Calculated properties

Calculations on Mg-site Ni (NiMg) in MgO (charge -1, spin 1/2, about D2h symmetry, nucleus: Ni with 6 O at 2.15 to 2.26 Å, part of the defect and with the most spin) with HSE06 hybrid DFT (remark: not checked against measurements) yield a nuclear quadrupole coupling constant e²qQ/h of ⁶¹Ni of 98.8 MHz and an asymmetry parameter of the electric-field-gradient (EFG) tensor of 0.27.

With DD-PBE0 on HSE06 geometries, we obtain for an interstitial Ni atom (Ni<sub>i</sub>) in α-Al<sub>2</sub>O<sub>3</sub> (charge +2, spin 1, about S6 symmetry, nucleus: Ni with 6 O at 1.97 Å and 2 Al at 2.24 Å, part of the defect and with the most spin) (remark: not checked against measurements) a nuclear quadrupole coupling constant e²qQ/h of ⁶¹Ni of -0.65 MHz.

With PBEsol on HSE06 geometries, we obtain for Ti-site Ni (NiTi) in rutile TiO<sub>2</sub> [No. 136] (charge +1, spin 1/2, about C1 symmetry, nucleus: Ni with 6 O at 1.85 to 1.89 Å, part of the defect, 1.85 Å from the atom with the most spin) (remark: not checked against measurements; this charge is never the stable one; the ground state is unsure) a nuclear quadrupole coupling constant e²qQ/h of ⁶¹Ni of -3.65 MHz.